Simulation summary

Task: estimate the r²SCAN+U result for radium lanthanum cobalt oxide (RaLaCo2O5) in C2/m, No. 12 (remark: the magnetic order is undecided).
Answer: magnetic moment 0.1 μB per atom

Task: estimate the DFT (PBE) result for sodium manganese chromium chloride (NaMnCrCl6) in R3, No. 146.
Answer: magnetic moment 0.2 μB per atom

Q: What does HSE06 hybrid DFT give for α-Cs2MoO4 in Pnma, No. 62?
A: The magnetic moment is 0.0 μB per atom.

In experiments on CrO2 (P42/mnm), the saturation moment per atom is 0.677 μB.
Task: estimate the r2SCAN meta-GGA result for rutile CrO2 in P42/mnm.
Answer: magnetic moment 0.7 μB per atom

Task: estimate the HSE06 hybrid DFT result for potassium tantalum selenide (KTaSe3) in Cmc21, No. 36.
Answer: magnetic moment 0.0 μB per atom

Task: estimate the r²SCAN+rVV10 result for Ba2PaP3 in C2/m.
Answer: magnetic moment 0.0 μB per atom

Q: What does r2SCAN meta-GGA give for sodium terbium oxide (NaTbO2) in I41/amd, No. 141 (remark: 4f moments left out)?
A: The magnetic moment is 0.0 μB per atom.

Task: estimate the vdW-DF3-opt2 result for AlSiTe3 in P-31m.
Answer: magnetic moment 0.0 μB per atom

Q: What does r²SCAN+U give for potassium manganese iodide (K2MnI4) in I-42m, No. 121 (remark: the magnetic order is undecided)?
A: The magnetic moment is 0.7 μB per atom.

Task: estimate the r²SCAN+rVV10 result for thallium beryllium fluoride (TlBe2F5) in R3, No. 146.
Answer: magnetic moment 0.0 μB per atom

Task: estimate the HSEsol result for rubidium cadmium bromide (RbCdBr3) in Pnma, No. 62.
Answer: magnetic moment 0.0 μB per atom

Q: What does r2SCAN meta-GGA give for bismuth copper tungsten oxide (BiCuW2O8) in P-1, No. 2?
A: The magnetic moment is 0.0 μB per atom.

Q: What does r²SCAN+rVV10 give for Zn2P2Se6 in P-1, No. 2?
A: The magnetic moment is 0.0 μB per atom.

Task: estimate the r²SCAN+U result for lanthanum cobalt ruthenium oxide (La2CoRuO6) in P21/c, No. 14.
Answer: magnetic moment 0.0 μB per atom

Task: estimate the r²SCAN+rVV10 result for K2Pb2S3 in C2/c.
Answer: magnetic moment 0.0 μB per atom

Q: What does PBE0 give for magnesium hafnium oxide (MgHfO3) in R32, No. 155?
A: The magnetic moment is 0.0 μB per atom.

Task: estimate the HSE06 hybrid DFT result for LaSbOSe2 in P21/m.
Answer: magnetic moment 0.0 μB per atom

Task: estimate the r²SCAN+U result for lithium manganese vanadium oxide (LiMnVO5) in P-1, No. 2.
Answer: magnetic moment 0.0 μB per atom

Task: estimate the DFT (PBE) result for cesium palladium oxide (Cs2PdO2) in Cmcm, No. 63.
Answer: magnetic moment 0.0 μB per atom

Task: estimate the r²SCAN+rVV10 result for Be11CP6 in R3, No. 146.
Answer: magnetic moment 0.0 μB per atom

Task: estimate the r²SCAN+U result for SrFe2TeF4 in C2, No. 5.
Answer: magnetic moment 0.0 μB per atom

Task: estimate the r2SCAN meta-GGA result for RhSb3 in Im-3.
Answer: magnetic moment 0.0 μB per atom

Task: estimate the r2SCAN meta-GGA result for strontium chromium ruthenium oxide (Sr2CrRuO6) in P4/mmm, No. 123.
Answer: magnetic moment 0.0 μB per atom

Task: estimate the r2SCAN meta-GGA result for thallium silver oxide (TlAg3O4) in Fm-3m, No. 225.
Answer: magnetic moment 0.0 μB per atom

Task: estimate the r2SCAN meta-GGA result for lithium neodymium oxide (LiNdO2) in Cmcm, No. 63 (remark: 4f moments left out).
Answer: magnetic moment 0.0 μB per atom

Q: What does r²SCAN+U give for manganese oxide (Mn2O3) in Ibca, No. 73?
A: The magnetic moment is 1.6 μB per atom.

Q: What does r²SCAN+rVV10 give for barium zinc antimonide (BaZn2Sb2) in Pnma, No. 62?
A: The magnetic moment is 0.0 μB per atom.

Q: What does r²SCAN+D4 give for Sc2AlTe2Br5 in C2/m, No. 12?
A: The magnetic moment is 0.0 μB per atom.

Task: estimate the DFT (PBE) result for Cs2BaEuI6 in R3.
Answer: magnetic moment 0.7 μB per atom

Task: estimate the r²SCAN+U+rVV10 result for copper cobalt bromide (Cu2CoBr4) in I-42m, No. 121.
Answer: magnetic moment 0.0 μB per atom

Q: What does r2SCAN meta-GGA give for zirconium niobium carbide (ZrNbC2) in I41/amd, No. 141?
A: The magnetic moment is 0.0 μB per atom.

Q: What does HSEsol give for Ag2TeSe2S in Cc, No. 9?
A: The magnetic moment is 0.0 μB per atom.